PBE0-D3(BJ) run on gaseous WO2HBr finished: W-O bond length (central atom to ligand) = 1.686 angstrom, W-H bond length (central atom to ligand) = 1.709 angstrom, W-Br bond length (central atom to ligand) = 2.396 angstrom, IAO atomic charge at the W center = 1.57 e, QTAIM charge on the central W = 2.53 e
ωB97M-V/SMD//B3LYP-D4 with 12 explicit outer waters plus a DLPNO-CCSD(T) correction found without them run on the aqueous equilibrium [In(NH3)4(H2O)2]³⁺ + NH3 ⇌ [In(NH3)5(H2O)]³⁺ + H2O (remark: the same calculation in ωB97M-V/SMD missed its lab check; the method's mean absolute error on like measurements is 2.3 log units) finished: log K for binding at 25 °C = 2.8
r²SCAN with semicore states run on amorphous In-Ga-Zn oxide (In:Ga:Zn = 1:3:6), O atom (bonded to 1 Ga and 3 Zn at 1.92 to 2.05 Å), defect-free, quenched sample 1 (remark: such values missed their lab check; a learned potential made the glass; the sign means little, as η is near 1) finished: ¹⁷O quadrupole coupling C_Q (eQV_zz/h) = -1.68 MHz
r2SCAN run on alpha-quartz SiO2 (P3_221, no. 154), defect pair of a fluorine-for-oxygen substitution and an oxygen-site vacancy, in its lowest form at each charge (remark: the supercell may bias an open shell's anisotropy; not checked against measurements) finished: dE_f/dε for biaxial strain in the (001) plane, tension positive, q = 0 = -11 meV/%, lowest slope of formation energy vs. tensile strain among defect orientations, uniaxial stress along [100], charge 0 = -24 meV/%, strain derivative of the defect formation energy for uniaxial stress along [100] (tensile strain positive), charge state 0, maximum over defect orientations = 27 meV/%
r²SCAN+rVV10//rev-vdW-DF2 run on SiHCH3* → CH3* + SiH* on Si-terminated RhSi(011) (MnP type, lattice parameters b < a < c) (remark: not checked against measurements) finished: ΔEr (each adsorbed species calculated separately) = 0.02 eV
rev-vdW-DF2 run on loss of one H atom from adsorbed BHCl2 to the W(110) surface, leaving BCl2* and H* finished: B-H bond length in the transition state (breaking bond) = 1.90 angstrom, TS imaginary mode frequency with a frozen slab (absolute value) = 803 cm^-1, total net Bader charge of the adsorbed species in the TS geometry = -1.01 e, E_ZPE(TS) − E_ZPE(IS) = -0.12 eV
rev-vdW-DF2 run on Ta(HBr)(NH) adsorbed on N-terminated ε-TaN(10-11) finished: total net Bader charge summed over the adsorbate atoms = -0.23 e, adsorbate-induced work function change, one adsorbate per 1.12 nm² = -0.79 eV, highest harmonic wavenumber of the adsorbate = 3329 cm^-1
binary-encounter-Bethe (BEB) theory on Hartree-Fock orbitals with an ωB97M-V threshold run on gaseous MoCl5(NHtBu), name: (tert-butylamido)pentachloromolybdenum (remark: not checked against measurements; Hartree-Fock's electronic state may differ from DFT's) finished: total electron-impact ionization cross section at 10 eV = 0.00433 Å², total electron-impact ionization cross section at 12 eV = 0.369 Å², total electron-impact ionization cross section at 15 eV = 2.97 Å², total electron-impact ionization cross section at 20 eV = 9.96 Å², total electron-impact ionization cross section at 30 eV = 20.1 Å², total electron-impact ionization cross section at 50 eV = 28.8 Å²
DD-r²SCAN run on hexagonal La2O3 (P-3m1), interstitial H, in its lowest form at each charge (remark: not checked against measurements) finished: lowest principal value of the elastic dipole tensor for q = -1, EF = E_VBM (positive = expansive) = 0.5 eV, intermediate principal value of the force dipole tensor (elastic dipole, positive for dilation of the crystal) in the -1 charge state, EF at the valence band top = 5.1 eV, largest eigenvalue of the defect force-dipole tensor at charge -1, with the Fermi level at the valence band edge (positive when the defect expands the lattice) = 5.1 eV
LAK + Boltzmann transport run on hcp Ru(10-11) capped with a thin melt-quenched SiO2 layer, layer of 40 atoms per nm², mean of 2 samples, cut with its top layer 0.34 Å above the next, 105 Å² surface cell (remark: the same calculation in r2SCAN missed its lab check; a learned potential made the layer) finished: 1 - p (0 for a specular surface) = 0.854, direction-averaged (ρ − ρ_bulk)·d per surface of a thick film = 7.68 μΩ cm nm, (ρ − ρ_bulk)·d per surface of a thick film, current parallel to [1-210] = 7.50 μΩ cm nm, (ρ − ρ_bulk)·d per surface of a thick film, current parallel to [10-1-2] = 7.85 μΩ cm nm
r2SCAN run on non-crystalline InGaZnO4, O atom (bonded to 2 In and 2 Ga; 2.66 Å from the defect) at interstitial H (charge -1; as H on metal; nearest metals Ga at 1.8 Å, In at 2.0 Å, Ga at 2.9 Å, In at 2.9 Å and In at 3.0 Å) (remark: not checked against measurements; a learned potential made the glass; usually not the lowest form at this charge; without the cell's charged background, about 0.2 eV higher per unit of positive charge; with the core hole its sign may differ) finished: O 1s XPS binding energy shift (initial-state approximation) referenced to the mean of all O sites in the defect-free film = 0.01 eV, initial-state ΔBE(O 1s) vs. the same atom without the defect = 0.03 eV
ωB97M-V/C-PCM//B3LYP-D4 run on the aqueous cleavage of the Si-C bond of Si(OH)3-CH2CH2SiH3 (a cluster model of SiC or SiCO) by OH⁻, 3 further explicit waters, etchant at 1 mol/L, associative path (remark: this method missed its lab check; the change with temperature is unreliable) finished: per-bond log10 TST rate (rate in s⁻¹) for 1 M etchant at T = 80 °C = -7.5
HSE06 run on ZnO, Cr_i diffusion, path: the lowest for long-range travel within one plane, charge +3 (remark: not checked against measurements) finished: migration energy ΔEm = 1.29 eV, migration volume (positive if pressure raises the barrier) = 6.7 Å³
DD-r²SCAN run on cassiterite (SnO2), indium-for-tin substitution, in its lowest form at each charge (remark: not checked against measurements) finished: trap level Et − Ev (-/0) = 1.16 eV, pressure coefficient of the (0/-1) charge transition level with respect to the valence band edge = -5 meV/GPa, pressure derivative of the (0/-1) level depth below the conduction-band minimum = 59 meV/GPa
PBEsol ΔSCF on HSE06 geometries run on amorphous Al2O3/amorphous SiO2 heterostructure, Al atom (bonded to 6 O at 1.85 to 2.13 Å; 1.3 Å into the amorphous Al2O3 from the interface) in a stack (remark: atoms' shifts narrowly missed their lab check; one small model of the interface; the frozen core made Al's shifts 12% off in test molecules) finished: Al 2p CLS vs. mean BE inside a-Al2O3 = 0.41 eV, initial-state shift ΔEB of the Al 2p level relative to its mean in the interior of the amorphous Al2O3 = 0.44 eV, final-state contribution to the Al 2p core-level shift relative to the mean line inside the amorphous Al2O3 = -0.03 eV
RPBE ΔSCF on r²SCAN+rVV10 geometries run on CoSi2(111) (bare, Si-Co-Si termination), F atom (in F3Si; bonded to Si; one of 3 alike) of reacted SiF4 (split into F3Si (on Co) and F (on Si)), coverage 0.91 per nm² (remark: not checked against measurements; other products may be lower) finished: BE(F 1s) + Φ(adsorbate-free surface) − BE(F 1s, F bonded to Si in SiF4 gas) = -4.26 eV
HSE06 (relaxed in HSE06) + transition-state theory with r²SCAN prefactors run on an O vacancy holding one H in amorphous In-Zn oxide (In:Zn = 2:1), mean over sites (remark: a learned potential made the glass; not checked against measurements; in r2SCAN it would probably ionise first at some sites) finished: log10(rate/s⁻¹) at T = 100 °C, metal-bound H hopping to another metal by the lowest-barrier path, charge +1 = -2.8, log10(rate/s⁻¹) at T = 250 °C, metal-bound H hopping to another metal by the lowest-barrier path, charge +1 = 1.9, log10(rate/s⁻¹) at T = 400 °C, metal-bound H hopping to another metal by the lowest-barrier path, charge +1 = 4.4
RPBE//r²SCAN+rVV10 run on H-covered Si0.75Ge0.25(001)-2×1, strained to the lattice of Si (−1.0%), reaction Si3H8(g) + H* → SiH3* + Si2H6(g) (exchange with a surface group; the molecule's Si atom gives one of its own H atoms to the leaving group, and takes the surface's) at a surface Si atom, 2.36 nm² cell (remark: not checked against measurements; one random arrangement of the alloy) finished: precursor-state adsorption energy before reaction (negative = bound) = 0.44 eV, energy of reaction between isolated reactants and isolated products = -0.07 eV, reaction energy ΔE, separated reactants → adsorbed products (before desorption) = 0.17 eV, desorption energy of the gas-phase product = -0.25 eV
LAK on r²SCAN geometries run on amorphous In-Ga-Zn oxide (In:Ga:Zn = 5:1:6), O atom (bonded to 2 In and 1 Ga at 1.84 to 2.36 Å), defect-free, quenched sample 3 (remark: such values missed their lab check; a learned potential made the glass) finished: ¹⁷O quadrupole coupling C_Q (eQV_zz/h) = 4.45 MHz
RPBE//r²SCAN+rVV10 run on bare Cu(111), reaction Zr(NMe2)4 → Zr(NMe2)3* + NMe2* (Zr(NMe2)4 = tetrakis(dimethylamido)zirconium), 0.88 nm² cell (remark: r2SCAN+rVV10 missed its lab check on barriers; crowded by its periodic images) finished: transition-state energy relative to the adsorbed state = 0.60 eV, ΔETS (vs. separated reactants) = 2.14 eV
PBEsol on r²SCAN geometries run on Os (P63/mmc), slip by 1/3[-12-10] on (10-10) (remark: not checked against measurements; the true top may lie between two points) finished: γus (normal and lateral relaxation) = 1527 mJ/m²
LAK + Boltzmann transport with a constant mean free path run on Mo6SbS8 (R-3, no. 148), r2SCAN structure (remark: the same calculation in r2SCAN missed its lab check; a component's sign depends on the scattering that is assumed; so anisotropic that a polycrystal's value can lie far from the mean) finished: low-field Hall coefficient R0 for H ∥ a at T = 295 K = 8.71 ×10⁻¹⁰ m³/C, low-field ordinary Hall coefficient RH at 295 K for B ∥ c = 7.66 ×10⁻¹⁰ m³/C, low-field ordinary Hall constant at 295 K, averaged over field directions (positive if hole-like) = 8.36 ×10⁻¹⁰ m³/C
rev-vdW-DF2 run on CH3CH(CH2)NCHCHNCH(CH3)CH3 adsorbed on δ-Ni2Si(100) (b < a < c setting) with Ni termination finished: total net Bader charge summed over the adsorbate atoms = -0.82 e, adsorbate-induced work function change, one adsorbate per 1.57 nm² = -0.88 eV, highest harmonic wavenumber of the adsorbate = 3026 cm^-1
r²SCAN-D4//PBE0-D3(BJ) run on gas-phase reaction Rh(hfac)(C2H4)2 + NH3 → Rh(NH2)(C2H4)2 + Hhfac, hfac: hexafluoroacetylacetonato (remark: not checked against measurements) finished: heat of reaction at 298 K (ΔH, negative if exothermic) = 187.0 kJ/mol
r²SCAN+rVV10 run on Si40O40N18C10H14 model of amorphous SiOCN with 11 at.% hydrogen, one CH4 molecule, at one cell's bottleneck, in a ring of 9 Si, 2 C, 4 N and 3 O atoms, centred 1.66 Å from the nearest atom of the undisturbed glass, closest contact H to H 1.79 Å, at the transition state (remark: the glass is a bond-switching model) finished: 13th highest guest harmonic frequency in the frozen-host approximation = 290 cm^-1, 14th highest guest harmonic frequency in the frozen-host approximation = 210 cm^-1
one-shot HSE06 on r²SCAN+rVV10 orbitals and geometries run on isolated slab with 6 metal-atom layers built from bulk ferroelectric Pca21 Hf0.5Zr0.5O2 in the (001) orientation, polar axis c, Hf and Zr in alternate planes, with 1 × (Cl⁻ added on the positive face and H⁺ added on the negative face) per 26 Å² cell (remark: this method missed its lab check; sensitive to the arrangement of H; the k-mesh can miss a band edge) finished: bulk-referenced ionization potential of the positively polarized surface = 7.95 eV, IP (bulk VBM, P⁻ surface) = 7.53 eV
ωB97M-V//ωB97X-D3(BJ) run on the gas-phase dissociative electron attachment e⁻ + AlBr3 → AlBr2⁻ + Br (remark: not checked against measurements) finished: thermochemical onset at 0 K = 1.59 eV
HSE06 run on sinoite (Si2N2O), nitrogen-site vacancy, charge 0, spin 1/2, about C1 symmetry, nucleus: Si with 1 O at 1.63 Å and 2 N at 1.72 to 1.75 Å, 3.22 Å from the atom with the most spin (remark: a lower, rearranged state exists; the state is in doubt; the isotropic part lacks core polarization) finished: ²⁹Si a_iso = -350 MHz, ²⁹Si dipolar hyperfine coupling T (A∥ = a_iso + 2T) = -20.7 MHz
ωB97X-D3(BJ) run on gaseous GeCl2(py)⁺, doublet, cation of: dichloro(pyridine)germanium finished: zero-point energy = 2.594 eV
r²SCAN+rVV10//rev-vdW-DF2 run on the reaction CH3NCH2* → CH3NCH* + H* on Si-terminated Mo3Si(110) (remark: the same calculation in rev-vdW-DF2 missed its lab check) finished: activation energy (Ea) relative to the adsorbed reactant state = 0.82 eV, saddle-point energy with respect to the gaseous reactant = -0.92 eV
RPBE on rescaled r²SCAN geometries run on TiSi2 (Fddd, no. 70) finished: bulk N(EF) = 0.397 states/(eV atom)
r²SCAN ΔSCF run on a-InGaZnO (In:Ga:Zn = 1:4:1), O atom (neighbours Ga at 1.86 Å (which has 5 O), Ga at 2.05 Å (5 O), In at 2.13 Å (5 O); 1.92 Å from the defect) at an O vacancy (charge +2; the missing O was bonded to 3 Ga; nearest metals Ga at 1.8 Å, Ga at 2.1 Å, Ga at 2.3 Å, In at 2.8 Å and Ga at 3.3 Å) (remark: not checked against measurements; a learned potential made the glass; includes a lasting rearrangement of the glass; without the cell's charged background, about 0.2 eV higher per unit of positive charge) finished: O 1s core-level shift (CLS) from the mean O binding energy in the pristine film = -0.14 eV